When an individual aluminum atom adsorbed on the (111) surface of platinum under an equibiaxial compressive strain of 1.5% is calculated with transition-state theory on RPBE with r2SCAN+rVV10's prefactor (remark: not checked against measurements), the adatom hop rate per path along the easy diffusion direction at 25 °C is 1.1e+09 s⁻¹, the adatom hop rate per path along the easy diffusion direction at 100 °C is 6e+09 s⁻¹, the adatom hop rate per path along the easy diffusion direction at 250 °C is 4e+10 s⁻¹ and the adatom hop rate per path along the easy diffusion direction at 400 °C is 1.2e+11 s⁻¹.
When a lone H adatom on an octahedrally coordinated (1T) SnS2 monolayer is calculated with DFT (PBEsol) (remark: not checked against measurements), the adsorption energy relative to the free atom (negative = bound) is -1.703 eV.
We ran RPBE//rev-vdW-DF2 on the reaction H2* + Br* → HBr* + H* on Si-terminated HfSi(210) (axes b < c < a) (remark: not checked against measurements) and found that its ΔEr (each adsorbed species calculated separately) is 1.42 eV.
When C solute at the Σ5(310)[001] STGB in fcc Au (one solute per 0.54 nm² of boundary area) is calculated with DFT (r2SCAN) (remark: not checked against measurements; may depend strongly on the coverage), the segregation energy of the interstitial solute to the free surface, referenced to an interstitial site in bulk Au, most favourable site on either fracture surface (negative favours segregation) is -1.34 eV.
When C on Y's site in rhombohedral YOF (space group R-3m) (in the growth that favours it most, with chemical potentials relative to the elements of 0 eV for C and -6.25 eV for Y) is calculated with r2SCAN with HSE06 band edges (remark: an unsure finite-size correction; not checked against measurements), the defect formation energy at the valence band maximum (q = -4) is 24.21 eV and the defect formation energy at the valence band maximum (q = -5) is 30.48 eV.
We ran r2SCAN+rVV10 on a bilayer of α-In2Se3-type Ga2Te3 (fourfold side down) on α-In2Se3-type Ga2Te3 (fourfold side up) sliding from AcBbA BcCaB to AcBbA CaAbC stacking (sites lettered from the bottom, anions in capitals) (remark: not checked against measurements) and found that its size of the electrostatic potential jump across an isolated α-In2Se3-type Ga2Te3 layer strained to this lattice is 0.88 V.
When a freestanding (112)-oriented tetragonal HfO2 (P42/nmc) thin film with a thickness of 8 cation layers (indices for (a, b, c) = (3.6, 3.6, 5.2) Å, substitutional NH on O sites, 1 per 36 Å² on each side) is calculated with one-shot HSE06 on r2SCAN+rVV10 orbitals and geometries (remark: this method missed its lab check; it may have no barrier to the lower form; sensitive to the arrangement of H; only metastable; the k-mesh can miss a band edge), the ionisation energy from the bulk band edge (mean of both faces) is 7.24 eV.
When a C atom (in a molecule with no bond to the surface; bonded to H, O and C) of intact adsorbed benzaldehyde on hydroxyl-covered (0001) face of alpha-Al2O3 bearing 15.3 bridged OH groups per square nanometre (θ = 0.73 nm⁻²) is calculated with r2SCAN ΔSCF on r2SCAN+rVV10 geometries (remark: not checked against measurements), the initial-state part of the C 1s shift (relative to C bonded to H, O and C in gaseous benzaldehyde) is 0.06 eV.